Computed values

Compound & Symmetry & Case & Method & Remark & Result \\
\hline
c-boron nitride & - & Zn at the B position, 6.25% Zn doping & PBE & doubtful & net spin moment of the cell 0.431 μB; largest spin moment on one atom 0.037 μB \\
scheelite-type calcium selenate & - & neutral vacant Ca site, calculated in a cell of 24 atoms & PBEsol & - & net spin moment of the cell 2 μB; largest spin moment on one atom 0.211 μB \\
BiSbTe$_3$ & - & Si at the Bi position in a sheet, 12.5% Si doping & PBEsol+D3(BJ) & doubtful & net spin moment of the cell 0.428 μB; largest spin moment on one atom 0.052 μB \\
W$_3$MoSe$_6$Te$_2$ & P3m1, No. 156 & Sb at the Te position (site 2 of 2), 1/8 substitution & PBE+D3(BJ) & doubtful & net spin moment of the cell 0.498 μB; largest spin moment on one atom 0.056 μB \\
HfSe2 & - & Br substituting for Se in a sheet, 7.14% Br & PBEsol & doubtful & net spin moment of the cell 0.497 μB; largest spin moment on one atom 0.038 μB \\
2H-WSSe & P63mc & Sb substituting for Se, 1 in 8 & LDA & doubtful & net spin moment of the cell 0.001 μB; largest spin moment on one atom 0.000 μB \\
ordered AlP$_{0.75}$Sb$_{0.25}$ & R3m, No. 160 & S at the P position (site 1 of 3), 1/12 substitution & HSE06 & doubtful & net spin moment of the cell 1 μB \\
ZnF2 & Pbcn & neutral Zn vacancy, 24-atom cell & LDA & - & net spin moment of the cell 1.908 μB; largest spin moment on one atom 0.115 μB \\
Y$_2$TaNbO$_8$ & C2, No. 5 & neutral Nb on the Y site (site 2 of 2), calculated in a cell of 24 atoms & LAK & - & net spin moment of the cell 2 μB; largest spin moment on one atom 1.650 μB \\
InS & P63/mmc & Pb substituting for In, 1 in 16 & optB86b-vdW & doubtful: the moment doesn't fit the electron count, so bands are partly filled on this k-mesh & net spin moment of the cell 0.555 μB; largest spin moment on one atom 0.090 μB \\
tetragonal yttrium oxychloride & P4/nmm, No. 129 & neutral vacant Cl site, calculated in a cell of 24 atoms & HSE06@PBE & doubtful & net spin moment of the cell 1 μB \\
tetragonal silver gallium sulfide & - & As at the S position, 1/16 substitution & r²SCAN+D4 & - & net spin moment of the cell 1 μB; largest spin moment on one atom 0.228 μB \\
In4AlSb5 & Cm & neutral In vacancy (site 1 of 4), 30-atom cell & HSE06 & doubtful & net spin moment of the cell 0.000 μB; largest spin moment on one atom 0.001 μB \\
ScInSi$_2$O$_7$ & C2, No. 5 & Sn at the In position, 1/4 substitution & PBE & - & net spin moment of the cell 0.999 μB; largest spin moment on one atom 0.389 μB \\
sinoite (disilicon dinitride oxide) & - & neutral vacant N site, calculated in a cell of 40 atoms & PBE & - & net spin moment of the cell 1 μB; largest spin moment on one atom 0.060 μB \\
Ni20B6Sn3 & Fm-3m & neutral Ni vacancy (3-fold site), 29-atom cell & r²SCAN & doubtful & net spin moment of the cell 0.001 μB \\
Na$_2$TaNbO$_6$ & R3, No. 146 & Hf at the Ta position, 1/4 substitution & vdW-DF-cx & - & net spin moment of the cell 1 μB; largest spin moment on one atom 0.112 μB \\
Ga2PAs & P3m1 & neutral P vacancy, 36-atom cell & r²SCAN & doubtful & net spin moment of the cell 0.452 μB; largest spin moment on one atom 0.038 μB \\
rorisite (CaFCl) & - & neutral interstitial Cl, calculated in a cell of 48 atoms & PBE & - & net spin moment of the cell 1 μB; largest spin moment on one atom 0.345 μB \\
YSc$_2$InN$_4$ & P4mm, No. 99 & neutral vacant N site (next to 1 In, 1 Sc and 4 Y), calculated in a cell of 32 atoms & PBE & doubtful & net spin moment of the cell 0.108 μB; largest spin moment on one atom 0.012 μB \\
Sc$_2$InGaO$_6$ & R3, No. 146 & Cd at the In position, 1/4 substitution & PBEsol & - & net spin moment of the cell 0.998 μB; largest spin moment on one atom 0.100 μB \\
Sn2S3Se & Pmc21 & Bi substituting for Se, 1 in 4 & PBE+D3(BJ) & doubtful & net spin moment of the cell 0.107 μB; largest spin moment on one atom 0.026 μB \\
rock-salt scandium nitride & - & neutral vacant Sc site, calculated in a cell of 32 atoms & r²SCAN & doubtful: the moment doesn't fit the electron count, so bands are partly filled on this k-mesh & net spin moment of the cell 1.682 μB; largest spin moment on one atom 0.195 μB \\
Ge3Si3N8 & C2 & neutral Ge vacancy (site 2 of 2), 28-atom cell & mBJ & - & net spin moment of the cell 4 μB; largest spin moment on one atom 0.578 μB \\
P-gold(I) bromide & - & Pt at the Au position, 6.25% Pt doping & LDA & doubtful & net spin moment of the cell 0.219 μB; largest spin moment on one atom 0.084 μB \\
InAl$_2$N$_3$ & Cm, No. 8 & neutral vacant In site (site 2 of 2), calculated in a cell of 36 atoms & PBE & doubtful: the moment doesn't fit the electron count, so bands are partly filled on this k-mesh & net spin moment of the cell 2.078 μB; largest spin moment on one atom 0.470 μB \\
GaAl$_5$Sb$_6$ & P3m1, No. 156 & neutral interstitial Sb, calculated in a cell of 36 atoms & SCAN & doubtful: the moment doesn't fit the electron count, so bands are partly filled on this k-mesh & net spin moment of the cell 0.554 μB; largest spin moment on one atom 0.083 μB \\
potassium metaantimonate & R$\bar{3}$, No. 148 & Mo at the Sb position, 1/8 substitution & PBE & - & net spin moment of the cell 1 μB \\
ordered Sn$_{0.25}$Ge$_{0.75}$ & P6$_3$mc, No. 186 & neutral vacant Ge site (next to 3 Ge and 1 Sn), calculated in a cell of 32 atoms & PBE & - & net spin moment of the cell 0.001 μB; largest spin moment on one atom 0.000 μB \\
ordered AlSe$_{0.5}$S$_{0.5}$ & - & neutral vacant Al site (next to 1 Al and 3 S) in a sheet, calculated in a cell of 36 atoms & PBEsol & - & net spin moment of the cell 1 μB; largest spin moment on one atom 0.047 μB \\
demicheleite-(I) (bismuth sulfoiodide) & - & neutral Bi on the S site, calculated in a cell of 24 atoms & PBE+D3(BJ) & - & net spin moment of the cell 1 μB; largest spin moment on one atom 0.115 μB \\
ordered Na$_{0.5}$Li$_{0.5}$C & C2, No. 5 & neutral vacant C site (site 3 of 3), calculated in a cell of 24 atoms & RPBE & - & net spin moment of the cell 2 μB; largest spin moment on one atom 1.552 μB \\